Simulation summary

We ran r2SCAN meta-GGA on Ca₃Pt₂Zn₂As₄ [P3̄m1] and found that its plasma frequency is 3.78 eV, its rms Fermi velocity is 6.30 ×10⁵ m/s, its resistivity times mean free path is 25.7 ×10⁻¹⁶ Ω m², its lowest plasma frequency is 0.49 eV, its highest plasma frequency is 4.61 eV and its resistivity times mean free path along best axis is 17.3 ×10⁻¹⁶ Ω m². We ran r2SCAN meta-GGA on Fe₂PdPt₄Cu [P4mm] and found that its sizes of spin moments (with spin-orbit coupling, Fe) is 3.30 μB, its sizes of spin moments (with spin-orbit coupling, Pd) is 0.14 μB and its net spin moment (with spin-orbit coupling) is 7.69 μB per formula unit. When SrCa₂Mg₂Ga₂ [R3̄m] is calculated with r2SCAN meta-GGA, the quadrupole coupling size (Ca) is 0.135 MHz, the highest NQR line (Ca) is 0.029 MHz, the field gradient Vzz (Mg) is 2.75 ×10²¹ V/m², the field gradient's asymmetry (Mg) is 0.00, the quadrupole coupling size (Mg) is 13.2 MHz and the highest NQR line (Mg) is 3.97 MHz. When C₁₈H₁₈Eu₂N₂O₂₂ [P1̄] is calculated with r2SCAN+rVV10, the other spins edge below the valence band top is 0.13 eV and the other spins edge above the conduction band bottom is 2.51 eV. We ran HSE06 hybrid DFT on Li₂BeGeO₄ [I4̄] and found that its computed least direct gap is 6.53 eV and its computed band gap with spin-orbit coupling is 6.53 eV. When TiMnB₄ [P6/mmm] is calculated with r2SCAN meta-GGA, the quadrupole coupling size (Mn) is 17.0 MHz, the highest NQR line (Mn) is 5.11 MHz, the field gradient Vzz (B) is 0.71 ×10²¹ V/m², the field gradient's asymmetry (B) is 0.00, the quadrupole coupling size (B) is 0.694 MHz and the highest NQR line (B) is 0.347 MHz. We ran r2SCAN shifted to the HSE06 gap on Ba3Lu2IrO9 [P-3m1] and found that its computed onset above band gap is 0.06 eV, its onset of direct absorption at 10 per μm is 2.15 eV, its direct absorption at 589 nm is 6.3 per μm and its efficiency of an ideal solar cell 0.5 μm thick by direct absorption is 23.9 %. We ran r2SCAN meta-GGA on YPS₄ [I4₁/acd] and found that its mean Bader charge (Y) is 2.07 e, its mean Bader charge (P) is 1.68 e and its mean Bader charge (S) is -0.94 e. When CsRb₂Ga₉ [I4̄m2] is calculated with HSE06 hybrid DFT, the computed least direct gap is 0.71 eV and the computed band gap with spin-orbit coupling is 0.47 eV. We ran r2SCAN+rVV10 on In₅Ga₂Bi₂ [Cmce] and found that its width of hyperbolic range is 0.00 eV and its mean interband ε2 from 800 to 2500 nm is 101. When La₂BiH₃ [C2/m] is calculated with r2SCAN meta-GGA, the energy above hull is 11 meV/atom, the cohesive energy is 3.74 eV/atom, the density is 7.00 g/cm³ and the formation energy with spin-orbit coupling is -0.877 eV/atom. We ran r2SCAN+U on K₄U₃TiO₁₂ [I4/mmm] and found that its field gradient Vzz (K) is -1.36 ×10²¹ V/m², its field gradient's asymmetry (K) is 0.06, its quadrupole coupling size (K) is 1.98 MHz, its highest NQR line (K) is 0.993 MHz, its field gradient Vzz (Ti) is 5.31 ×10²¹ V/m² and its field gradient's asymmetry (Ti) is 0.00. We ran r2SCAN+U shifted to the HSE06 gap on Ti₂O₃ [C2/m] and found that its computed onset above band gap is 0.23 eV, its onset of direct absorption at 10 per μm is 2.37 eV, its direct absorption at 589 nm is 0.88 per μm and its efficiency of an ideal solar cell 0.5 μm thick by direct absorption is 19.1 %. We ran HSE06 hybrid DFT on CaBiO(PO4) [P-1] and found that its computed band gap is 4.79 eV. We ran r2SCAN meta-GGA on NiCo2PdTe6 [R3] and found that its volume is 22.1 Å³ per atom. We ran r2SCAN+U on CuSbBO₅ [C2/c] and found that its Curie Weiss temperature is -8.6 K. We ran HSE06 hybrid DFT on K₂TiOSe₂ [C2/m] and found that its computed least direct gap is 3.07 eV and its computed band gap with spin-orbit coupling is 2.97 eV. We ran r2SCAN meta-GGA on ScNiPdSn [F-43m] and found that its interband ε2 (3 eV) is 11 and its interband ε2 (5 eV) is 9.6. When orthorhombic Li₃VF₆ is calculated with r2SCAN+U shifted to the HSE06 gap, the refractive index at long wavelengths is 1.46, the electronic permittivity is 2.13, the refractive index at 589 nm is 1.47, the birefringence at long wavelengths is 0.027, the birefringence at 589 nm is 0.028 and the Abbe number is 79. When KBe₃VF₉ [P6̄c2] is calculated with r2SCAN+U, the energy above hull is 0.0 meV/atom and the density is 2.59 g/cm³. When La₂FeCo₃ [Cmcm] is calculated with r2SCAN meta-GGA, the states at the Fermi level is 0.66 per eV per atom. When C13H18ClNO2 [P-1] is calculated with r2SCAN+rVV10 shifted to the HSE06 gap, the onset of direct absorption at 1 per μm is 3.93 eV, the computed onset above band gap is 0.10 eV, the onset of direct absorption at 10 per μm is 3.95 eV, the direct absorption at 589 nm is 0.00 per μm and the efficiency of an ideal solar cell 0.5 μm thick by direct absorption is 0.1 %. When Zr₂RuPt₅ [Pbam] is calculated with r2SCAN meta-GGA, the volume is 16.0 Å³ per atom. When LaTi2Zn9 [R-3m] is calculated with r2SCAN meta-GGA, the energy of formation is -0.29 eV per atom.